First-principles data

GaBSb2 (R3m), neutral Sb vacancy (next to 1 B and 3 Ga), 28-atom cell by PBEsol → electronic DOS in a window of about ±0.4 eV centered on the Fermi energy 0.203 states/eV per atom
cubic Nb₃Ru (Fm3̄m), Hf_Nb (next to 8 Nb), site fraction 1/24 by mBEEF (remark: doubtful: the k-mesh, or the interpolation on it, may be too coarse) → electronic DOS in a window of about ±0.4 eV centered on the Fermi energy 0.640 states/eV per atom
rhombohedral La₂PtSe (R3̄m), Cl_Se, site fraction 1/7 by r2SCAN → electronic DOS in a window of about ±0.4 eV centered on the Fermi energy 0.700 states/eV per atom
BaPdAuGe2 (Cmme), K substituting for Ba, 1 in 6 by HSE06 → electronic DOS in a window of about ±0.4 eV centered on the Fermi energy 0.406 states/eV per atom
orthorhombic SrIr₂GaSn (Cmme) by r2SCAN → electronic DOS in a window of about ±0.4 eV centered on the Fermi energy 0.409 states/eV per atom
monoclinic HfZrTa₂Se₈ (Cm), Br_Se (site 6 of 8), site fraction 1/16 by HSE06 → electronic DOS in a window of about ±0.4 eV centered on the Fermi energy 0.278 states/eV per atom
Ge4Si11C (Cm), neutral Si vacancy (site 2 of 11), 32-atom cell by PBEsol → electronic DOS in a window of about ±0.4 eV centered on the Fermi energy 0.165 states/eV per atom
monoclinic Pt₇PdGe₃Si₅ (Pm) by vdW-DF3-opt1 → electronic DOS in a window of about ±0.4 eV centered on the Fermi energy 0.271 states/eV per atom
monoclinic SnGe₅ (P2₁/m) by PBEsol → electronic DOS in a window of about ±0.4 eV centered on the Fermi energy 0.078 states/eV per atom
tetragonal Sc₄In₂O (I4/mmm), neutral Sc_In, 35-atom supercell by MS-PBEl → electronic DOS in a window of about ±0.4 eV centered on the Fermi energy 0.643 states/eV per atom
rhombohedral Sr₃ZnN (R3̄m), Ni_Zn, site fraction 1/7 by r2SCAN → electronic DOS in a window of about ±0.4 eV centered on the Fermi energy 0.687 states/eV per atom
orthorhombic Y₂RhNi₃Ga₄ (C222), Pb_Ga (site 1 of 3), site fraction 1/12 by PBEsol → electronic DOS in a window of about ±0.4 eV centered on the Fermi energy 0.591 states/eV per atom
monoclinic InAgCu₆Ni₄Sn₄ (C2/m) by AM05 → electronic DOS in a window of about ±0.4 eV centered on the Fermi energy 0.363 states/eV per atom
hexagonal Rh₃Co₇ (P6̄m2), Zn_Co (site 3 of 4), 14.3% Zn substitution by LDA → electronic DOS in a window of about ±0.4 eV centered on the Fermi energy 1.242 states/eV per atom, electron spin polarization in an energy window around EF -9.35 %, total spin magnetic moment of the cell 10.25 μ_B, largest single-site spin moment (m_max) 1.592 μ_B
Y2FeZnC (P4/mmm) by HSE06 → electronic DOS in a window of about ±0.4 eV centered on the Fermi energy 0.330 states/eV per atom
tetragonal RbO₈ (P4/mmm) by optB88-vdW → electronic DOS in a window of about ±0.4 eV centered on the Fermi energy 0.413 states/eV per atom
trigonal NbV₂Sn₂S₁₀ (P3̄m1) by optB88-vdW → electronic DOS in a window of about ±0.4 eV centered on the Fermi energy 0.439 states/eV per atom, electron spin polarization in an energy window around EF 58.61 %, largest single-site spin moment (m_max) 1.219 μ_B
cubic NbNi₃Se₄ (P4̄3m), Cu_Ni, site fraction 1/12 by PBEsol (remark: doubtful: the moment doesn't fit the electron count, so bands are partly filled on this k-mesh) → electronic DOS in a window of about ±0.4 eV centered on the Fermi energy 0.837 states/eV per atom, electron spin polarization in an energy window around EF -3.10 %, total spin magnetic moment of the cell 2.244 μ_B, largest single-site spin moment (m_max) 0.157 μ_B
cubic Co₂FeAl (Fm3̄m), Sb_Fe, site fraction 1/8 by HSE06 (remark: doubtful) → electronic DOS in a window of about ±0.4 eV centered on the Fermi energy 0.368 states/eV per atom, electron spin polarization in an energy window around EF -23.38 %
monoclinic Ga₄N₂PAs (Pm), Zn_Ga (site 1 of 4), site fraction 1/16 by r2SCAN → electronic DOS in a window of about ±0.4 eV centered on the Fermi energy 0.118 states/eV per atom
PtTa₂Se₆, neutral V_Ta in a sheet, 27-atom supercell by PBEsol → electronic DOS in a window of about ±0.4 eV centered on the Fermi energy 0.250 states/eV per atom
Au2CuSnTe4 (I-42m), neutral Au-on-Sn antisite, 32-atom cell by WC → electronic DOS in a window of about ±0.4 eV centered on the Fermi energy 0.479 states/eV per atom
orthorhombic NbTi₅Si₆ (Immm), neutral V_Si (site 1 of 3), 24-atom supercell by PBEsol → electronic DOS in a window of about ±0.4 eV centered on the Fermi energy 0.673 states/eV per atom
tetragonal Y₂PdIn₈ (P4/mmm) by SG4 → electronic DOS in a window of about ±0.4 eV centered on the Fermi energy 0.376 states/eV per atom
trigonal TaMoSiC₃ (P3m1), Ge_C (next to 3 Mo and 1 Ta), site fraction 1/12 by TM (remark: doubtful: the average over energy may be far from the value at the Fermi level itself, and can even change the other way) → electronic DOS in a window of about ±0.4 eV centered on the Fermi energy 0.325 states/eV per atom
tetragonal TiNi₆Zn (P4/mmm) by TM → electronic DOS in a window of about ±0.4 eV centered on the Fermi energy 0.759 states/eV per atom, electron spin polarization in an energy window around EF -34.30 %, largest single-site spin moment (m_max) 0.253 μ_B
TaW3S7Te (P1), Br substituting for S (site 3 of 7), 1 in 14 by rVV10 → electronic DOS in a window of about ±0.4 eV centered on the Fermi energy 0.224 states/eV per atom
AgInSe2 (P3m1), Cl substituting for Se (next to 3 Ag and 1 In), 1 in 18 by PBEsol → electronic DOS in a window of about ±0.4 eV centered on the Fermi energy 0.195 states/eV per atom
monoclinic PtCoAl₃ (P2₁/m) by SG4 → electronic DOS in a window of about ±0.4 eV centered on the Fermi energy 0.521 states/eV per atom
rhombohedral MnGa (R3̄m), Fe_Mn (site 1 of 3), site fraction 1/13 by r2SCAN+rVV10 → electronic DOS in a window of about ±0.4 eV centered on the Fermi energy 0.597 states/eV per atom, electron spin polarization in an energy window around EF -44.69 %, total spin magnetic moment of the cell 40.8 μ_B, largest single-site spin moment (m_max) 3.479 μ_B
orthorhombic Pt₇Cu₅ (Pmm2), Co_Pt (site 5 of 5), 14.3% Co substitution by optB88-vdW → electronic DOS in a window of about ±0.4 eV centered on the Fermi energy 0.809 states/eV per atom, electron spin polarization in an energy window around EF -26.45 %, total spin magnetic moment of the cell 2.249 μ_B, largest single-site spin moment (m_max) 1.785 μ_B
CrZrTaC3 (Imm2), N substituting for C (site 1 of 3), 1 in 15 by HSE12 → electronic DOS in a window of about ±0.4 eV centered on the Fermi energy 0.089 states/eV per atom, electron spin polarization in an energy window around EF -30.27 %, total spin magnetic moment of the cell 13.7 μ_B, largest single-site spin moment (m_max) 2.556 μ_B